Computed values

| formula | space group | system | method | result |
|---|---|---|---|---|
| Al$_{5}$NbTi$_{2}$ (100) | I4/mmm | thickness t = 5.9 Å | HISS | DOS within ~0.2 eV of E$_{F}$ 0.384 states/eV per atom |
| ordered In$_{0.8}$Al$_{0.2}$P$_{0.4}$As$_{0.6}$ (010) | Cm | thickness t = 6.3 Å | LDA | ionization potential (IP) 5.3 eV |
| Hf2Cr3Ir | P63/mmc | - | MS0 | DOS within ~0.4 eV of E$_{F}$ 0.894 states/eV per atom |
| SnPb$_{4}$SSe$_{4}$ (100) | I4/m | thickness t = 9.5 Å | HSE06 | electron affinity χ 3.4 eV |